Calculated properties

| Compound | Symmetry | System | Functional | Remark | Result |
|---|---|---|---|---|---|
| trigonal Ga4Al4Te3SeS4 | P3m1, trigonal | -3% uniaxial strain parallel to [11-20] | r²SCAN+D3(BJ) | - | energy relative to the unstrained cell 6.873 meV/atom; uniaxial stress, positive in tension -2.918 GPa |
| rhombohedral Zn3V2O8 | R-3m, rhombohedral | biaxial ε_∥ = -2%, (0001) plane | MACE-MPA-0 (machine-learned potential) | - | energy relative to the unstrained cell 5.241 meV/atom; mean in-plane stress, positive in tension -3.621 GPa |
| rhombohedral AlGa | R-3m, rhombohedral | biaxial ε_∥ = -1.5%, (0001) plane | DFT-r2SCAN | doubtful: the k-mesh, or the interpolation on it, may be too coarse | energy relative to the unstrained cell 3.830 meV/atom; mean in-plane stress, positive in tension -2.439 GPa |
| orthorhombic Ta6NbWC4N4 | Fmm2, orthorhombic | +1% uniaxial strain parallel to [010] | PET-OMat-S (machine-learned potential) | - | energy relative to the unstrained cell 1.796 meV/atom; uniaxial stress, positive in tension 5.139 GPa |
| tetragonal Hf5N4 | I4/m, tetragonal | biaxial ε_∥ = -2.4%, (110) plane | CHGNet 0.3.0 (machine-learned potential) | - | energy relative to the unstrained cell 15.13 meV/atom; mean in-plane stress, positive in tension -7.902 GPa |
| triclinic C12H4I4O2S4 | P-1, triclinic | biaxial ε_∥ = -0.5%, (100) plane | optPBE-vdW | - | energy relative to the unstrained cell 0.173 meV/atom; mean in-plane stress, positive in tension -0.142 GPa |
| CaGe2O5 | P-1 | +1% biaxial strain in the (010) plane | PET-MAD-S 1.6 (machine-learned potential) | - | energy relative to the unstrained cell 2.048 meV/atom; mean in-plane stress, positive in tension 2.826 GPa |
| trigonal InAlAs2 | P3m1, trigonal | biaxial ε_∥ = -3%, (11-20) plane | LAK | - | energy relative to the unstrained cell 20.62 meV/atom; mean in-plane stress, positive in tension -4.071 GPa |
| reidite (ZrSiO4) | I41/a, tetragonal | under biaxial strain of +1.5% in the (110) plane, other dimensions fixed | CHGNet 0.3.0 (machine-learned potential) | - | energy relative to the unstrained cell 6.777 meV/atom; mean in-plane stress, positive in tension 6.612 GPa |
| stannite Cu2HgSnSe4 | - | biaxial ε_∥ = -1.2%, (001) plane | DFT-r2SCAN | - | energy relative to the unstrained cell 1.445 meV/atom; mean in-plane stress, positive in tension -0.727 GPa |
| tetragonal ZrTiO4 | P-421m, tetragonal | +2% uniaxial strain parallel to [001] | PET-OMat-S (machine-learned potential) | - | energy relative to the unstrained cell 4.920 meV/atom; uniaxial stress, positive in tension 6.610 GPa |
| Mn3P | I-4 | +1.6% uniaxial strain along [001], other dimensions held | DFT-r2SCAN | doubtful | energy relative to the unstrained cell 2.256 meV/atom; uniaxial stress, positive in tension 3.439 GPa |
| HfO | P-62m | -3% uniaxial strain along [11-20], other dimensions held | MACE-MPA-0 (machine-learned potential) | - | energy relative to the unstrained cell 8.375 meV/atom; uniaxial stress, positive in tension -7.450 GPa |
| orthorhombic ZrMo3S8 | Imm2, orthorhombic | biaxial ε_∥ = +1%, (010) plane | GFN1-xTB (tight binding) | doubtful: it relaxed to a cell whose proportions differ from the given one's by over 8% | energy relative to the unstrained cell 2.032 meV/atom; mean in-plane stress, positive in tension 1.687 GPa |
| hexagonal LaLi3Al2 | P6/mmm, hexagonal | +1% uniaxial strain parallel to [11-20] | DFT-r2SCAN | - | energy relative to the unstrained cell -3.492 meV/atom; uniaxial stress, positive in tension -2.834 GPa |
| D019 Fe3Ga | - | +2% strain along [0001], no Poisson relaxation | DFT-PBEsol | - | energy relative to the unstrained cell 3.852 meV/atom; uniaxial stress, positive in tension 6.166 GPa |
| SrSnO3 | Imma | +2% biaxial strain in the (100) plane | rigid-ion Morse (force field) | - | energy relative to the unstrained cell 9.631 meV/atom; mean in-plane stress, positive in tension 5.577 GPa |
| cubic V6CrGe | Pm-3, cubic | +2.4% uniaxial strain parallel to [001] | MACE-MPA-0 (machine-learned potential) | - | energy relative to the unstrained cell 4.856 meV/atom; uniaxial stress, positive in tension 5.073 GPa |
| eta-AuSn4 | Ccce, orthorhombic | +3.6% uniaxial strain parallel to [100] | DFT-PBEsol | doubtful | energy relative to the unstrained cell 5.743 meV/atom |
| rhombohedral Ga3Al4P6As | R3m, rhombohedral | biaxial ε_∥ = +1.2%, (0001) plane | MACE-MPA-0 (machine-learned potential) | - | energy relative to the unstrained cell 3.459 meV/atom; mean in-plane stress, positive in tension 2.154 GPa |
| triclinic C7H3ClN2O2 | P-1, triclinic | -0.8% uniaxial strain parallel to [010] | r²SCAN+D3(BJ) | - | energy relative to the unstrained cell 0.048 meV/atom; uniaxial stress, positive in tension -0.064 GPa |
| orthorhombic Ag2Zn5Al | Pbam, orthorhombic | under biaxial strain of +3% in the (010) plane, other dimensions fixed | DFT-r2SCAN | doubtful | energy relative to the unstrained cell 14.65 meV/atom |
| La2Cu2O5 | Pbam | +1.6% biaxial strain in the (100) plane | PET-MAD-S 1.6 (machine-learned potential) | - | energy relative to the unstrained cell 3.953 meV/atom; mean in-plane stress, positive in tension 3.197 GPa |
| trigonal RuRh4Ni5 | P3m1, trigonal | under biaxial strain of +2.25% in the (0001) plane, other dimensions fixed | PET-OMat-S (machine-learned potential) | - | energy relative to the unstrained cell 19.23 meV/atom; mean in-plane stress, positive in tension 10.12 GPa |